Computed values

compound, space group, functional, result
PbCu2O2, "I41/amd, no. 141", PBEsol, highest Γ-point phonon frequency of the simulation cell 604.3 1/cm
BaCaTe2, R-3m, PET-OMAD-S (machine-learned potential), V/N 36.3 Å^3/atom